DFT results

Formula, Space group, Case, Functional, Remark, Result
Ru2IrNi, "P2/m, #10", at 20 GPa, DFT-PBEsol, -, a-axis lattice constant 4.433 Å; length of lattice vector b 2.608 Å; cell length c 4.480 Å; crystal density 15.36 g/cm3; average nearest-neighbour interatomic distance 2.572 Å; distance from nickel to the closest atom in its first coordination shell 2.572 Å
Mo4S7Se, "P3m1, #156", at 3 GPa, MACE-MPA-0+D3(BJ) (machine-learned potential), -, volume 17 Å3/atom
FeAs2 (iron diarsenide), "Pnnm, #58", -, DFT-r2SCAN, doubtful, m_h* (harmonic average over directions) 1.699 mₑ
PbSiGe2, "P-4m2, #115", P222 order, DFT (LDA), -, calculated VBM–CBM gap 0.0 eV